{"compound": "HfCo0.5Rh0.5", "space_group": "Pm-3m", "system": "disordered solid solution", "method": "DFT-r2SCAN", "mixing energy [meV/atom]": 1.5, "interaction parameter [eV per shared site]": 0.012, "net spin moment [μB/atom]": 0.39, "density [g/cm³]": 12.93, "volume above Vegard's law [%]": 0.6}
{"compound": "Pb0.057Zn0.943Se", "space_group": "F-43m", "system": "disordered solid solution", "method": "DFT-r2SCAN", "mixing energy [meV/atom]": 22.4, "interaction parameter [eV per shared site]": 0.832, "density [g/cm³]": 5.39, "volume above Vegard's law [%]": -0.4}
{"compound": "Sc0.25Bi0.75FeO3", "space_group": "R3c", "system": "disordered solid solution", "method": "r2SCAN+U", "mixing energy [meV/atom]": 32.0, "interaction parameter [eV per shared site]": 0.853, "net spin moment [μB/atom]": 0.00, "density [g/cm³]": 7.49, "volume above Vegard's law [%]": -0.5}
{"compound": "Al0.75Nb0.25B2", "space_group": "P6/mmm", "system": "disordered solid solution", "method": "DFT-r2SCAN", "mixing energy [meV/atom]": 17.6, "interaction parameter [eV per shared site]": 0.282, "density [g/cm³]": 4.16, "volume above Vegard's law [%]": 0.3}
{"compound": "Zr0.111Hf0.889Se2", "space_group": "P-3m1", "system": "disordered solid solution", "method": "r2SCAN+rVV10", "mixing energy [meV/atom]": 0.2, "interaction parameter [eV per shared site]": 0.005, "density [g/cm³]": 7.16, "volume above Vegard's law [%]": 0.0}
{"compound": "Y1.5Bi0.5Ir2O7", "space_group": "Fd-3m", "system": "random alloy", "method": "DFT-r2SCAN", "mixing energy [meV/atom]": -4.5, "interaction parameter [eV per shared site]": -0.133, "net spin moment [μB/atom]": 0.09, "density [g/cm³]": 9.20, "volume above Vegard's law [%]": -0.2}
{"compound": "YV0.5As0.5O4", "space_group": "I41/amd", "system": "random alloy", "method": "DFT-r2SCAN", "mixing energy [meV/atom]": -0.7, "interaction parameter [eV per shared site]": -0.016, "density [g/cm³]": 4.52, "volume above Vegard's law [%]": 0.0}
{"compound": "Mn0.267Mo0.733B", "space_group": "Cmcm", "system": "disordered solid solution", "method": "DFT-r2SCAN", "mixing energy [meV/atom]": 28.6, "interaction parameter [eV per shared site]": 0.292, "net spin moment [μB/atom]": 0.39, "density [g/cm³]": 7.96, "volume above Vegard's law [%]": 2.4}
{"compound": "Au0.267Ga0.733Sb", "space_group": "F-43m", "system": "disordered solid solution", "method": "r2SCAN+rVV10", "remark": "Its Au was calculated without spin, though such an ion may have a moment. In our three tests the state with spin was the lower, so these values may be a wrong state's", "mixing energy [meV/atom]": 26.5, "interaction parameter [eV per shared site]": 0.271, "density [g/cm³]": 6.59, "volume above Vegard's law [%]": -0.1}
{"compound": "Cu2Hg0.5Mn0.5GeS4", "space_group": "Pmn21", "system": "random alloy", "method": "DFT-r2SCAN", "mixing energy [meV/atom]": 1.7, "interaction parameter [eV per shared site]": 0.055, "net spin moment [μB/atom]": 0.00, "density [g/cm³]": 4.86, "volume above Vegard's law [%]": 0.0}
{"compound": "Al0.746Ir0.254", "space_group": "Fm-3m", "system": "disordered solid solution", "method": "DFT-r2SCAN", "mixing energy [meV/atom]": -466.1, "interaction parameter [eV per shared site]": -2.460, "density [g/cm³]": 7.76, "volume above Vegard's law [%]": -4.6}
{"compound": "Ta0.75Mo2.25B2", "space_group": "P4/mbm", "system": "random alloy", "method": "DFT-r2SCAN", "mixing energy [meV/atom]": -14.4, "interaction parameter [eV per shared site]": -0.128, "density [g/cm³]": 10.63, "volume above Vegard's law [%]": 0.0}
{"compound": "Mg0.5Cd0.5Se", "space_group": "P63mc", "system": "disordered solid solution", "method": "r2SCAN+rVV10", "mixing energy [meV/atom]": 2.5, "interaction parameter [eV per shared site]": 0.020, "density [g/cm³]": 4.50, "volume above Vegard's law [%]": -0.1}
{"compound": "Ge0.109Si0.891", "space_group": "Fd-3m", "system": "disordered solid solution", "method": "DFT-r2SCAN", "mixing energy [meV/atom]": 3.2, "interaction parameter [eV per shared site]": 0.033, "density [g/cm³]": 2.68, "volume above Vegard's law [%]": -0.2}
{"compound": "AgGa0.75In0.25Se2", "space_group": "I-42d", "system": "disordered solid solution", "method": "r2SCAN+rVV10", "mixing energy [meV/atom]": 2.5, "interaction parameter [eV per shared site]": 0.053, "density [g/cm³]": 5.71, "volume above Vegard's law [%]": -0.1}
{"compound": "YFe0.5Ti0.5O3", "space_group": "Pnma", "system": "disordered solid solution", "method": "r2SCAN+U", "mixing energy [meV/atom]": -60.1, "interaction parameter [eV per shared site]": -1.202, "net spin moment [μB/atom]": 0.00, "density [g/cm³]": 5.42, "volume above Vegard's law [%]": 0.9}
{"compound": "Cu1.5Ni1.5Pt", "space_group": "Pm-3m", "system": "disordered solid solution", "method": "DFT-r2SCAN", "mixing energy [meV/atom]": 36.2, "interaction parameter [eV per shared site]": 0.193, "net spin moment [μB/atom]": 0.36, "density [g/cm³]": 12.86, "volume above Vegard's law [%]": 0.2}
{"compound": "Cu3AsS2.5Se1.5", "space_group": "I-42m", "system": "disordered solid solution", "method": "DFT-r2SCAN", "mixing energy [meV/atom]": 7.1, "interaction parameter [eV per shared site]": 0.060, "density [g/cm³]": 4.99, "volume above Vegard's law [%]": 0.0}
{"compound": "AlP0.745Sb0.255", "space_group": "F-43m", "system": "disordered solid solution", "method": "r2SCAN+rVV10", "mixing energy [meV/atom]": 45.5, "interaction parameter [eV per shared site]": 0.480, "density [g/cm³]": 3.01, "volume above Vegard's law [%]": -0.5}
{"compound": "Nb1.333Ti3.667Te4", "space_group": "I4/m", "system": "disordered solid solution", "method": "DFT-r2SCAN", "mixing energy [meV/atom]": -6.4, "interaction parameter [eV per shared site]": -0.059, "density [g/cm³]": 6.51, "volume above Vegard's law [%]": -1.7}
{"compound": "Dy0.5Y1.5O3", "space_group": "Ia-3", "system": "disordered solid solution", "method": "DFT-r2SCAN", "mixing energy [meV/atom]": 0.1, "interaction parameter [eV per shared site]": 0.001, "density [g/cm³]": 5.85, "volume above Vegard's law [%]": 0.0}
{"compound": "In0.1Sc0.9NbO4", "space_group": "P2/c", "system": "disordered solid solution", "method": "DFT-r2SCAN", "mixing energy [meV/atom]": 0.9, "interaction parameter [eV per shared site]": 0.062, "density [g/cm³]": 4.95, "volume above Vegard's law [%]": 0.0}
{"compound": "HfO0.744S1.256", "space_group": "P-3m1", "system": "disordered solid solution", "method": "r2SCAN+rVV10", "mixing energy [meV/atom]": 26.6, "interaction parameter [eV per shared site]": 0.171, "density [g/cm³]": 6.20, "volume above Vegard's law [%]": 9.3}
{"compound": "Zr0.367Ti0.633S3", "space_group": "P21/m", "system": "disordered solid solution", "method": "r2SCAN+rVV10", "mixing energy [meV/atom]": 9.0, "interaction parameter [eV per shared site]": 0.155, "density [g/cm³]": 3.40, "volume above Vegard's law [%]": 0.5}
{"compound": "ZnSnP0.75Sb1.25", "space_group": "I-42d", "system": "disordered solid solution", "method": "r2SCAN+rVV10", "mixing energy [meV/atom]": 41.1, "interaction parameter [eV per shared site]": 0.350, "density [g/cm³]": 5.42, "volume above Vegard's law [%]": -0.1}
{"compound": "Mn0.5Pb0.5S", "space_group": "Fm-3m", "system": "disordered solid solution", "method": "r2SCAN+rVV10", "remark": "The cell didn't keep the structure that is given, since its atoms lie 0.36 Å (rms) from their sites, so its values are those of a distorted form", "mixing energy [meV/atom]": 83.0, "interaction parameter [eV per shared site]": 0.664, "density [g/cm³]": 6.08, "volume above Vegard's law [%]": 4.7}
{"compound": "BaMo0.5W0.5O4", "space_group": "I41/a", "system": "random alloy", "method": "DFT-r2SCAN", "mixing energy [meV/atom]": 0.1, "interaction parameter [eV per shared site]": 0.002, "density [g/cm³]": 5.62, "volume above Vegard's law [%]": 0.0}
{"compound": "Mg0.75Ni0.25PdF6", "space_group": "R-3", "system": "disordered solid solution", "method": "r2SCAN+U", "mixing energy [meV/atom]": 0.3, "interaction parameter [eV per shared site]": 0.011, "net spin moment [μB/atom]": 0.06, "density [g/cm³]": 4.41, "volume above Vegard's law [%]": -0.1}
{"compound": "Mg0.25La0.75CoGe", "space_group": "P4/nmm", "system": "disordered solid solution", "method": "DFT-r2SCAN", "mixing energy [meV/atom]": 28.5, "interaction parameter [eV per shared site]": 0.456, "density [g/cm³]": 6.71, "volume above Vegard's law [%]": 2.1}
{"compound": "Hf0.25Mo0.75Se2", "space_group": "R3m", "system": "disordered solid solution", "method": "r2SCAN+rVV10", "mixing energy [meV/atom]": 62.5, "interaction parameter [eV per shared site]": 1.001, "net spin moment [μB/atom]": 0.00, "density [g/cm³]": 7.08, "volume above Vegard's law [%]": -1.2}
{"compound": "Y0.5Lu0.5NiO3", "space_group": "P21/c", "system": "disordered solid solution", "method": "r2SCAN+U", "mixing energy [meV/atom]": 1.6, "interaction parameter [eV per shared site]": 0.031, "net spin moment [μB/atom]": 0.20, "density [g/cm³]": 7.59, "volume above Vegard's law [%]": 0.0}
{"compound": "GdFe0.5Ni0.5O3", "space_group": "Pnma", "system": "disordered solid solution", "method": "r2SCAN+U", "mixing energy [meV/atom]": 14.8, "interaction parameter [eV per shared site]": 0.297, "net spin moment [μB/atom]": 2.00, "density [g/cm³]": 7.75, "volume above Vegard's law [%]": 0.5}